| formula | system | method | remark | Zn 1s XPS binding energy shift (initial-state approximation) referenced to the mean of all Zn sites in the defect-free film [eV] | initial-state Zn 1s core-level binding energy shift relative to the same atom in the defect-free structure [eV] |
|---|---|---|---|---|---|
| amorphous multicomponent oxide with In, Ga and Zn cations in a mole ratio of 1:1:4 | Zn atom (bonded to 4 O; 3.52 Å from the defect) at an O vacancy holding one H (charge +1; as H on metal; the missing O was bonded to 4 Zn; nearest metals Zn at 2.1 Å, Zn at 2.3 Å, Zn at 2.4 Å, Zn at 2.6 Å and Zn at 3.3 Å) | r2SCAN | not checked against measurements; a learned potential made the glass; includes a lasting rearrangement of the glass; without the cell's charged background, about 0.2 eV higher per unit of positive charge; with the core hole its sign may differ | 0.27 | 0.47 |
| amorphous multicomponent oxide with In, Ga and Zn cations in a mole ratio of 1:2:1 | Zn atom (bonded to 4 O; 3.41 Å from the defect) at an O vacancy (charge 0; the missing O was bonded to 3 Ga; nearest metals Ga at 1.6 Å, Ga at 1.6 Å, Ga at 2.4 Å, Ga at 3.2 Å and Zn at 3.4 Å) | r2SCAN | not checked against measurements; a learned potential made the glass; with the core hole its sign may differ | -0.01 | 0.00 |
| glassy InGaZnO4 | Zn atom (neighbours O at 1.94, 1.99 and 2.12 Å; H at 1.54 Å; nearest metal Zn at 3.05 Å; 1.54 Å from the defect) at an O vacancy holding one H (charge -1; as H on metal; the missing O was bonded to 2 Ga and 2 Zn; nearest metals Zn at 2.0 Å, Ga at 2.0 Å, Zn at 2.0 Å, Ga at 2.4 Å and Zn at 3.3 Å) | r2SCAN | not checked against measurements; a learned potential made the glass; metals trap two of the electrons, and in HSE06 such forms are almost never as stable as charge +1; without the cell's charged background, about 0.2 eV higher per unit of positive charge; with the core hole its sign may differ | 0.36 | 0.32 |
| amorphous multicomponent oxide with In, Ga and Zn cations in a mole ratio of 4:2:3 | Zn atom (bonded to 4 O; 3.68 Å from the defect) at an O vacancy holding one H (charge +1; as H on metal; the missing O was bonded to 1 In, 1 Ga and 1 Zn; nearest metals Ga at 1.9 Å, Zn at 2.3 Å, In at 2.6 Å, Zn at 3.0 Å and In at 3.5 Å) | r2SCAN | not checked against measurements; a learned potential made the glass; without the cell's charged background, about 0.2 eV higher per unit of positive charge; with the core hole its sign may differ | -0.32 | -0.03 |
| amorphous multicomponent oxide with In, Ga and Zn cations in a mole ratio of 1:1:2 | Zn atom (neighbours O at 1.88, 1.91 and 2.00 Å; H at 1.80 Å; nearest metal In at 3.05 Å; 1.8 Å from the defect) at an O vacancy holding two H (charge +2; as one H on metal and a hydroxyl; the missing O was bonded to 1 In, 1 Ga and 2 Zn; nearest metals In at 2.0 Å, Zn at 2.2 Å, Zn at 2.4 Å, Ga at 2.6 Å and Zn at 3.5 Å) | r2SCAN | not checked against measurements; a learned potential made the glass; includes a lasting rearrangement of the glass; without the cell's charged background, about 0.2 eV higher per unit of positive charge; with the core hole its sign may differ | 0.86 | 0.69 |
| amorphous multicomponent oxide with In, Ga and Zn cations in a mole ratio of 2:1:3 | Zn atom (bonded to 4 O; 3.21 Å from the defect) at interstitial H (charge -1; as a hydroxyl; nearest metals Zn at 2.4 Å, Zn at 2.6 Å, In at 2.7 Å, In at 2.7 Å and Zn at 2.8 Å) | r2SCAN | not checked against measurements; a learned potential made the glass; it may ionize in a larger cell; metals trap two of the electrons, and in HSE06 such forms are almost never as stable as charge +1; includes a lasting rearrangement of the glass; without the cell's charged background, about 0.2 eV higher per unit of positive charge; with the core hole its sign may differ | 0.07 | -0.20 |
| Ga-Zn-O in the amorphous phase (Ga:Zn at. ratio 1:5) | Zn atom (bonded to 3 O; 3.78 Å from the defect) at an O vacancy holding two H (charge +2; as one H on metal and a hydroxyl; the missing O was bonded to 4 Zn; nearest metals Zn at 2.1 Å, Zn at 2.2 Å, Zn at 2.3 Å, Zn at 2.8 Å and Zn at 3.7 Å) | r2SCAN | not checked against measurements; a learned potential made the glass; without the cell's charged background, about 0.2 eV higher per unit of positive charge; with the core hole its sign may differ | 0.57 | 0.02 |
| Ga-Zn-O in the amorphous phase (Ga:Zn at. ratio 1:2) | Zn atom (neighbours O at 1.91, 1.91 and 2.02 Å; H at 1.71 Å; nearest metal Zn at 2.83 Å; 1.71 Å from the defect) at interstitial H (charge -1; as H on metal; nearest metals Zn at 1.7 Å, Zn at 1.7 Å, Zn at 2.8 Å, Ga at 2.8 Å and Zn at 3.1 Å) | r2SCAN | not checked against measurements; a learned potential made the glass; usually not the lowest form at this charge; without the cell's charged background, about 0.2 eV higher per unit of positive charge; with the core hole its sign may differ | 0.13 | 0.13 |
| amorphous multicomponent oxide with In, Ga and Zn cations in a mole ratio of 3:1:2 | Zn atom (bonded to 5 O; 3.94 Å from the defect) at an O vacancy (charge 0; the missing O was bonded to 2 In and 1 Ga; nearest metals In at 1.5 Å, In at 1.6 Å, Ga at 2.9 Å, Ga at 3.1 Å and In at 3.4 Å) | r2SCAN | not checked against measurements; a learned potential made the glass; it may ionize in a larger cell; includes a lasting rearrangement of the glass; with the core hole its sign may differ | 0.09 | 0.10 |
| amorphous multicomponent oxide with In, Ga and Zn cations in a mole ratio of 5:1:3 | Zn atom (bonded to 4 O; 3.69 Å from the defect) at an O vacancy holding one H (charge +1; as H on metal; the missing O was bonded to 2 In and 2 Zn; nearest metals Zn at 1.7 Å, In at 2.5 Å, In at 2.7 Å, Zn at 2.8 Å and Ga at 3.1 Å) | r2SCAN | not checked against measurements; a learned potential made the glass; includes a lasting rearrangement of the glass; without the cell's charged background, about 0.2 eV higher per unit of positive charge; with the core hole its sign may differ | -0.03 | -0.02 |
| amorphous multicomponent oxide with In, Ga and Zn cations in a mole ratio of 1:3:6 | Zn atom (bonded to 5 O; 3.06 Å from the defect) at an O vacancy holding one H (charge +1; as H on metal; the missing O was bonded to 2 Ga and 2 Zn; nearest metals Ga at 1.8 Å, Ga at 2.3 Å, Zn at 2.3 Å, Zn at 2.5 Å and Zn at 3.2 Å) | r2SCAN | not checked against measurements; a learned potential made the glass; without the cell's charged background, about 0.2 eV higher per unit of positive charge; with the core hole its sign may differ | -0.31 | -0.18 |
| amorphous multicomponent oxide with In, Ga and Zn cations in a mole ratio of 2:1:1 | Zn atom (neighbours O at 1.87, 1.91, 1.99 and 2.15 Å; nearest metal Ga at 3.10 Å; 1.85 Å from the defect) at an O vacancy (charge +2; the missing O was bonded to 1 In, 1 Ga and 2 Zn; nearest metals Zn at 1.9 Å, Ga at 2.0 Å, In at 2.0 Å, Zn at 2.7 Å and Zn at 3.7 Å) | r2SCAN | not checked against measurements; a learned potential made the glass; includes a lasting rearrangement of the glass; without the cell's charged background, about 0.2 eV higher per unit of positive charge; with the core hole its sign may differ | 0.27 | 0.71 |
| amorphous In-Zn oxide (In:Zn = 1:2) | Zn atom (bonded to 4 O; 3.32 Å from the defect) at an O vacancy (charge 0; the missing O was bonded to 1 In and 3 Zn; nearest metals In at 1.9 Å, Zn at 2.0 Å, Zn at 2.5 Å, Zn at 2.6 Å and Zn at 3.3 Å) | r2SCAN | not checked against measurements; a learned potential made the glass; the structure isn't a minimum in HSE06; includes a lasting rearrangement of the glass; with the core hole its sign may differ | -0.12 | 0.06 |
| In-Zn-O in the amorphous phase (In:Zn at. ratio 1:5) | Zn atom (bonded to 4 O and 1 H; to 4 O without the defect; 1.91 Å from the defect) at interstitial H (charge -1; as H on metal; nearest metals Zn at 1.7 Å, Zn at 1.9 Å, Zn at 2.3 Å, Zn at 2.6 Å and Zn at 3.1 Å) | r2SCAN | not checked against measurements; a learned potential made the glass; usually not the lowest form at this charge; without the cell's charged background, about 0.2 eV higher per unit of positive charge; with the core hole its sign may differ | 0.11 | 0.00 |
| Ga-Zn-O in the amorphous phase (Ga:Zn at. ratio 5:1) | Zn atom (neighbours O at 1.88, 1.92, 1.97 and 2.00 Å; nearest metal Ga at 3.00 Å; 2.52 Å from the defect) at interstitial H (charge +1; as a hydroxyl; nearest metals Ga at 2.5 Å, Ga at 2.5 Å, Zn at 2.5 Å, Zn at 2.5 Å and Ga at 2.6 Å) | r2SCAN | not checked against measurements; a learned potential made the glass; includes a lasting rearrangement of the glass; without the cell's charged background, about 0.2 eV higher per unit of positive charge; with the core hole its sign may differ | -0.47 | -0.57 |
| amorphous In-Ga-Zn oxide (In:Ga:Zn = 10:1:1) | Zn atom (bonded to 4 O; 3.39 Å from the defect) at an O vacancy (charge 0; the missing O was bonded to 4 In; nearest metals In at 2.0 Å, In at 2.0 Å, In at 2.5 Å, In at 3.0 Å and Zn at 3.4 Å) | r2SCAN | not checked against measurements; a learned potential made the glass; it may ionize in a larger cell; with the core hole its sign may differ | 0.30 | 0.02 |
| In-Zn-O in the amorphous phase (In:Zn at. ratio 1:1) | Zn atom (bonded to 4 O; 3.87 Å from the defect) at an O vacancy (charge 0; the missing O was bonded to 3 In and 1 Zn; nearest metals Zn at 1.9 Å, In at 2.1 Å, In at 2.2 Å, In at 2.7 Å and Zn at 3.3 Å) | r2SCAN | not checked against measurements; a learned potential made the glass; the structure isn't a minimum in HSE06; it may ionize in a larger cell; with the core hole its sign may differ | -0.19 | 0.08 |
| amorphous In-Ga-Zn oxide (In:Ga:Zn = 2:3:1) | Zn atom (bonded to 4 O; 3.88 Å from the defect) at interstitial H (charge -1; as H on metal; nearest metals Ga at 1.5 Å, Ga at 1.9 Å, Ga at 3.1 Å, Ga at 3.6 Å and In at 3.8 Å) | r2SCAN | not checked against measurements; a learned potential made the glass; usually not the lowest form at this charge; includes a lasting rearrangement of the glass; without the cell's charged background, about 0.2 eV higher per unit of positive charge; with the core hole its sign may differ | 0.30 | 0.13 |
| amorphous multicomponent oxide with In, Ga and Zn cations in a mole ratio of 2:2:1 | Zn atom (bonded to 4 O; 3.87 Å from the defect) at interstitial H (charge +1; as a hydroxyl; nearest metals Ga at 2.3 Å, Ga at 2.5 Å, Ga at 2.6 Å, In at 2.7 Å and In at 3.5 Å) | r2SCAN | not checked against measurements; a learned potential made the glass; includes a lasting rearrangement of the glass; without the cell's charged background, about 0.2 eV higher per unit of positive charge; with the core hole its sign may differ | 0.35 | -0.01 |
| In-Zn-O in the amorphous phase (In:Zn at. ratio 1:3) | Zn atom (bonded to 4 O; 3.31 Å from the defect) at an O vacancy holding one H (charge -1; as H on metal; the missing O was bonded to 3 In and 1 Zn; nearest metals In at 1.7 Å, Zn at 2.0 Å, Zn at 2.2 Å, Zn at 2.7 Å and Zn at 3.0 Å) | r2SCAN | not checked against measurements; a learned potential made the glass; it may ionize in a larger cell; metals trap two of the electrons, and in HSE06 such forms are almost never as stable as charge +1; without the cell's charged background, about 0.2 eV higher per unit of positive charge; with the core hole its sign may differ | -0.12 | -0.09 |
| amorphous multicomponent oxide with In, Ga and Zn cations in a mole ratio of 5:1:6 | Zn atom (bonded to 4 O; 3.16 Å from the defect) at an O vacancy holding two H (charge 0; as two H on metals; the missing O was bonded to 3 In; nearest metals In at 2.0 Å, In at 2.4 Å, In at 2.5 Å, In at 2.6 Å and In at 3.1 Å) | r2SCAN | not checked against measurements; a learned potential made the glass; includes a lasting rearrangement of the glass; with the core hole its sign may differ | -0.46 | 0.07 |